HSE06 hybrid DFT run on beta-trisilicon tetranitride, O_N–Si_N pair, charge -1, spin 1/2, on the N site with 3 Si at a mean 1.74 Å and the N site with 3 Si at a mean 1.74 Å, about C1 symmetry, nucleus: Si with 3 N at 1.75 to 1.76 Å and 1 Si at 2.19 Å, 2.86 Å from the atom with the most spin (remark: the isotropic part lacks core polarization) finished: smallest-magnitude principal value of the ²⁹Si hyperfine tensor = -30.6 MHz, middle principal silicon-29 HFC value by magnitude = -33.3 MHz, largest-magnitude principal value of the ²⁹Si hyperfine tensor = -40.3 MHz
HSE06 hybrid DFT run on diamond cubic elemental silicon in Fd-3m, Sb_Si–Se_Si pair, charge 0, spin 1/2, about C3v symmetry, nucleus: Si with 4 Si at 2.36 Å, 5.8 Å from the atom with the most spin, mean of 6 alike (remark: probably depends on the cell's size; the isotropic part lacks core polarization) finished: smallest-magnitude principal value of the ²⁹Si hyperfine tensor = -20.3 MHz, middle principal silicon-29 HFC value by magnitude = -20.5 MHz, largest-magnitude principal value of the ²⁹Si hyperfine tensor = -21.7 MHz